| formula | space group | system | functional | remark | result |
|---|---|---|---|---|---|
| TiO<sub>2</sub> in the rutile structure with Al on 2 of the Ti sites and 1 O site left vacant in 8 formula units | - | lowest arrangement found, (110) film strained 50% of the way to the lattice of SnO2, space group P1, the ideal rutile cell's axes a ≤ b | r²SCAN+rVV10 | not checked against measurements; functionals disagree on whether it's polar; undoped rutile TiO2 comes out much too soft; includes local shifts around the defects | avg. Ti polar shift ∥ a 0.008 Å; mean Ti polar displacement ⟨u<sub>b</sub>⟩ 0.018 Å; average polar displacement of Ti along c 0.146 Å |
| hydroxylated α-Al<sub>2</sub>O<sub>3</sub>(0001) (15.3 bridging OH/nm²) | - | band of the O-H stretch of weakly hydrogen-bonded OH bonded to two Al (2 modes per cell) at the reacting site after the step O-H* + SiMe3(NMe2) → O-SiMe3* + HNMe2, cell area 1.4 nm² | PBEsol | such values missed their lab check in r2SCAN+rVV10; the product may have lower forms | intensity-weighted average harmonic wavenumber 3716 cm-1 |
| gaseous HfO(OH)2 | - | name: dihydroxooxohafnium | binary-encounter-Bethe (BEB) theory on Hartree-Fock orbitals with an ωB97M-V threshold | not checked against measurements; Hartree-Fock's electronic state may differ from DFT's | total ionization cross section at an incident electron energy of 100 eV 9.37 Å²; total ionization cross section at an incident electron energy of 200 eV 7.95 Å²; total ionization cross section at an incident electron energy of 500 eV 4.92 Å²; total ionization cross section at an incident electron energy of 1000 eV 3.05 Å² |
| zinc-blende gallium phosphide | No. 216 | oxygen on the phosphorus site (O<sub>P</sub>), charge state -1 | PBEsol | from a small supercell, whose images affect the defect strongly | O–Ga distance to the 4 nearest Ga neighbors 2.11 Å; O–Ga bond-stretching force constant (4 nearest Ga neighbours) 2.4 eV/Å² |
| neutral loss of PF<sub>3</sub> on electron ionization of gaseous RhCl(PF<sub>3</sub>) (products: RhCl⁺ + PF<sub>3</sub> + 2 e⁻) | - | - | ωB97M-V//ωB97X-D3(BJ) | not checked against measurements; a ground state's spin is unsure | thermodynamic threshold (T = 0 K) 10.66 eV |
| HZO (HfZrO<sub>4</sub>) | No. 7 | titanium on the hafnium site complexed with an interstitial hydrogen atom (Ti<sub>Hf</sub>–H<sub>i</sub>), chemically ordered alloy, most stable configuration at every charge state | DD-r²SCAN | not checked against measurements | lowest eigenvalue of the elastic dipole tensor in charge state +1, with the Fermi level at the VBM (positive for lattice expansion) -8.9 eV; P<sub>2</sub> (principal elastic dipole components ordered P<sub>1</sub> ≤ P<sub>2</sub> ≤ P<sub>3</sub>, positive = expansive), q = +1, E<sub>F</sub> = E<sub>VBM</sub> -5.0 eV; maximum principal elastic dipole, charge +1, E<sub>F</sub> − E<sub>VBM</sub> = 0 (positive for expansion) -2.0 eV |
| a-InGaZnO (In:Ga:Zn = 1:1:4) | - | O atom (bonded to 2 In and 2 Zn; to 2 In and 1 Zn without the defect; 3.46 Å from the defect) at an O vacancy holding one H (charge -1; as H on metal; the missing O was bonded to 1 In, 1 Ga and 2 Zn; nearest metals Zn at 1.6 Å, In at 1.6 Å, Zn at 2.1 Å, Zn at 2.4 Å and Ga at 2.9 Å) | r2SCAN | not checked against measurements; a learned potential made the glass; it may ionize in a larger cell; metals trap two of the electrons, and in HSE06 such forms are almost never as stable as charge +1; without the cell's charged background, about 0.2 eV higher per unit of positive charge; with the core hole its sign may differ | initial-state O 1s core-level shift (CLS) from the mean O binding energy in the defect-free film -0.46 eV; initial-state ΔBE(O 1s) vs. the same atom without the defect 0.27 eV |
| hcp Ru(0001) / Ir2Si-terminated MnP-type IrSi(101) junction | - | bottom → top, 12:3 surface cells, ε<sub>max</sub> = 2.1%, close-packed rows ∥ | LAK + Landauer transport | the same calculation in r2SCAN missed its lab check on sharp joins of pure metals; an idealized interface; may not be converged | AR 5.61 fΩ m²; R̄ (incident from bottom Ru) 92.7 %; average reflection probability of electrons arriving from the overlying IrSi 43.9 %; specific Landauer conductance (per unit area) 0.1218 ×10¹⁵ S/m² |
| SiH2I2 adsorbed on AlN(0001), with NH2 on three in four of the top Al atoms and NH3 on the rest | - | coverage 1.00 per nm², intact | RPBE-D3//r²SCAN+rVV10 | not checked against measurements; the slab has an unscreened polarization field | adsorption energy, defined as E(adsorbate/surface) − E(surface) − E(free adsorbate) -0.43 eV |
| B-doped rocksalt Ga<sub>0.75</sub>Sc<sub>0.25</sub>N with 8.33% of the cation sites substituted | - | fully relaxed, single Ga<sub>32</sub>Sc<sub>12</sub>B<sub>4</sub>N<sub>48</sub> SQS | r²SCAN+rVV10 | - | average volume per cation 20.53 Å3 |
| an adlayer of atomic C on Si-terminated Mo5Si3(110) | - | 1.01 nm² cell | rev-vdW-DF2 | the surface itself rearranges | Φ at 12.9 adsorbates per nm² 5.39 eV; mean atoms-in-molecules (Bader) net charge per adsorbate at 12.9 per square nanometre -1.80 e |
| monoclinic hafnia | No. 14 | phosphorus on the oxygen site (P<sub>O</sub>), mean over crystal directions, 1×10²⁰ cm⁻³ defects of net charge +5, phosphorus displaced on relaxation to a quasi-interstitial position by the empty threefold oxygen site, scattering by free electrons and holes omitted | PBEsol (partly with r²SCAN force constants) + T-matrix and Boltzmann transport | the same calculation in r2SCAN missed its lab check on dopants that give free carriers; the defect's scattering is probably a little low; the host's anharmonic force constants fit less well than usual | κ<sub>L</sub> (300 K, defect IFC perturbation only) 8.72 W/(m K) |
| step Al(Me-amd)(C<sub>2</sub>H<sub>5</sub>)_ad → Al(Me-amd)_ad + C<sub>2</sub>H<sub>5</sub>_ad on the Al/Ir-terminated IrAl(110) slab | - | Me-amd: N,N'-dimethylacetamidinate | optB88-vdW//rev-vdW-DF2 | the same calculation in rev-vdW-DF2 missed its lab check; an earlier saddle may be higher | activation energy from the adsorbed reactant 0.41 eV |
| MeSH adsorbed on bare α-MoO3(010) | - | 0.77 intact molecules per nm² | r²SCAN+rVV10 | the gap nearly closes, so it's sensitive to the cell and method | E<sub>def</sub>,surf 0.01 eV; E<sub>def</sub>(adsorbate) 0.00 eV; adsorbate-surface interaction energy relative to the deformed fragments -0.35 eV; nonlocal vdW term of the adsorption energy -0.17 eV; ΔZPE_ads 0.03 eV; maximum adsorbate vibrational wavenumber (harmonic approximation) 3153 cm-1 |
| unsupported (100) slab of rutile TiO<sub>2</sub> (space group P42/mnm) containing 6 cation layers | - | 2×2 supercell, 3 HF adsorbed on each surface per 54 Å² cell | PBEsol on r²SCAN+rVV10 geometries | not checked against measurements; sensitive to the arrangement of H | abs. face-to-face vacuum-level offset 0.01 eV |
| fluorinated β-Ga<sub>2</sub>O<sub>3</sub>(010) with 11.6×10¹⁴ F/cm² | - | ligand transfer F* + SiHCl(CH3)2 → Cl* + SiHF(CH3)2, which hands Cl to a top Ga atom (originally bonded to 3 F and 2 O), 1.37 nm² surface cell | ωB97M-V//r²SCAN+rVV10 | r2SCAN+rVV10 missed its lab check on barriers; the surface is metastable, as it has a lower form | activation energy E<sub>a</sub>, referenced to the adsorbed state 0.53 eV; transition-state energy vs. reactants at infinite separation -0.54 eV; reverse reaction barrier with the products still adsorbed 0.09 eV |
| O3 adsorbed on Rh(111) precovered with 3.0 CH2CHCH2 per nm² | - | 1.01 nm² cell | RPBE//rev-vdW-DF2 | the same calculation in rev-vdW-DF2 missed its lab check on clean surfaces; includes a transfer of charge that depends on the cell, and is probably overstated; an adsorbed state may be short-lived; only a state on top of the layer, and a chemisorbed one may have been missed; it may split as it lands | energy of adsorption (negative = exothermic) -0.37 eV |
| a-InGaZnO (In:Ga:Zn = 4:1:1) | - | O atom (bonded to 4 In; 2.94 Å from the defect) (the lower in coupling of 2 such) at interstitial H (charge +1; as a hydroxyl; nearest metals In at 2.5 Å, In at 2.6 Å, In at 2.8 Å, Ga at 3.1 Å and In at 3.1 Å) | HSE06 on r²SCAN geometries | such values missed their lab check; a learned potential made the glass; the sign means little, as η is near 1 | ¹⁷O C_Q -2.69 MHz |
| initially bare wurtzite ZnO(10-10) after replacing 6.0 O per nm² by 2 F apiece | - | 1.34 nm² surface cell | r²SCAN+rVV10 | - | vacuum-level shift ΔE<sub>vac</sub> from the unmodified surface, with the slab-interior potential as reference 1.32 eV |
| dissociation of adsorbed C<sub>2</sub>H<sub>2</sub> into adsorbed CHC and H on Co(0001) | - | - | rev-vdW-DF2 | this method missed its lab check | activation energy from the adsorbed reactant 0.93 eV; TS energy vs. gas-phase reactant -2.00 eV |
| gas-phase reaction MoMe6 + NH3 → MoMe5(NH2) + CH4 | - | - | ωB97M-V//PBE0-D3(BJ) | not checked against measurements; the barrier from the reactants' complex may be much higher | ΔH‡ (298 K), one step, relative to separated reactants 74.6 kJ mol⁻¹; single-step activation free energy from separated reactants at 298 K and 1 bar 124 kJ mol⁻¹; single-step activation free energy from separated reactants at 500 K and 1 bar 157 kJ mol⁻¹; single-step activation free energy from separated reactants at 700 K and 1 bar 188 kJ mol⁻¹ |
| amorphous In2O3 | - | In atom (bonded to 5 O; to 6 O without the defect; 3.08 Å from the defect) at an O vacancy holding two H (charge 0; as two H on metals; the missing O was bonded to 4 In; nearest metals In at 2.0 Å, In at 2.1 Å, In at 2.9 Å, In at 3.2 Å and In at 3.6 Å) | r2SCAN | such values missed their lab check, which had only other elements; a learned potential made the glass; the structure isn't a minimum in HSE06 | indium-115 quadrupolar coupling C_Q -217 MHz; EFG tensor asymmetry 0.29 |
| gaseous MnCl(CO) | - | name: carbonylchloromanganese | ωB97M-V//ωB97X-D3(BJ) | not checked against measurements | vertical IP 7.68 eV; adiabatic ionization energy 7.13 eV |
| GaN(10-10), with one F on each top Ga and one H on each top N | - | etch step *GaF + *N + HF(g) + H2O(g) → *GaF-F + *N-H + H2O(g) (HF splitting its H-F bond over GaF and N, with H2O as the proton's relay), 0.99 nm² surface cell | rev-vdW-DF2//r²SCAN+rVV10 | not checked against measurements | coadsorption energy of the two molecules before reaction (negative = bound) -1.17 eV; ΔE (separated reactants → separated products) 0.36 eV; E(adsorbed products) − E(separated reactants) 1.11 eV |
| a-InGaZnO (In:Ga:Zn = 5:1:3) | - | Ga atom (bonded to 4 O; 2.84 Å from the defect) at interstitial H (charge +1; as a hydroxyl; nearest metals Zn at 2.3 Å, Zn at 2.6 Å, In at 2.6 Å, In at 2.6 Å and Ga at 2.8 Å) | HSE06 on r²SCAN geometries | such values missed their lab check; a learned potential made the glass; the sign means little, as η is near 1 | C_Q(⁷¹Ga) -20.2 MHz |
| asymmetric 78° (5 1 3)/(-5 2 1) bicrystal boundary in NiSi (MnP prototype) | - | - | PBEsol + Landauer transport | the same calculation in r2SCAN missed its lab check on pure metals' clean boundaries; may not be converged | AR 1.50 fΩ m²; ⟨R⟩ for electrons impinging from the (5 1 3) grain 48.8 %; ⟨R⟩ for electrons impinging from the (-5 2 1) grain 47.6 %; specific Landauer conductance (per unit area) 0.3222 ×10¹⁵ S/m² |
| In-Ga-O in the amorphous phase (In:Ga at. ratio 1:1) | - | In atom (bonded to 5 O; 3.47 Å from the defect) at an O vacancy (charge 0; the missing O was bonded to 3 Ga; nearest metals Ga at 1.5 Å, Ga at 1.7 Å, Ga at 2.5 Å, In at 3.0 Å and Ga at 3.3 Å) | r2SCAN | such values missed their lab check, which had only other elements; a learned potential made the glass | indium-115 quadrupolar coupling C_Q -201 MHz; EFG tensor asymmetry 0.70 |
| In-Zn-O in the amorphous phase (In:Zn at. ratio 1:5) | - | Zn atom (bonded to 3 O; to 4 O without the defect; 1.66 Å from the defect) at an O vacancy (charge 0; the missing O was bonded to 4 Zn; nearest metals Zn at 1.4 Å, Zn at 1.7 Å, Zn at 2.1 Å, Zn at 2.5 Å and Zn at 3.6 Å) | LAK on r²SCAN geometries | such values missed their lab check; a learned potential made the glass | ⁶⁷Zn quadrupolar coupling constant C_Q -16.6 MHz |
| Si<sub>0.5</sub>Ge<sub>0.5</sub>(100)-(2×1) with one H per dimer atom, at an adsorbed HF amount of 0.8 nm⁻² | - | removal of one surface atom as SiHF(g), 1.23 nm² surface cell | RPBE//r²SCAN+rVV10 | not checked against measurements; a rebuilt layer, which a real surface needn't reach; an upper bound; one random arrangement of the alloy | energy of removal at the most favourable site found, using surface ligands where any are needed 3.23 eV |
| gas-phase reaction InCpCl2 → InCl2 + Cp | - | - | ωB97M-V//PBE0-D3(BJ) | not checked against measurements | bond dissociation energy at 298 K (as an enthalpy) 215.8 kJ mol⁻¹; reaction free energy at 298 K and 1 bar 160 kJ mol⁻¹; reaction free energy at 500 K and 1 bar 120 kJ mol⁻¹; reaction free energy at 700 K and 1 bar 81 kJ mol⁻¹ |
| vacant O site near the interface of SiO<sub>2</sub> on Si<sub>3</sub>N<sub>4</sub> | - | site in the amorphous SiO<sub>2</sub> film, 2.6 Å off interface 2, CN = 2 (Si) | HSE06 | one site in one model; not converged with the cell's size; this method missed its lab check; includes rebonding | ΔQ between the relaxed geometries of charge states +2 and 0 12.6 amu^½ Å |
| titanium trialuminide (TiAl<sub>3</sub>) | No. 139 | vacancy-assisted zinc migration, Al-site substitutional–vacancy pair, vacancy also on the Al site | r2SCAN | not checked against measurements; an upper bound; activation energies built on it missed their lab check | migration energy in the (001) plane 1.13 eV; E<sub>m</sub> (3D), upper bound 1.56 eV; highest saddle-point energy for solute jumps, relative to the most stable solute–vacancy pair 1.10 eV |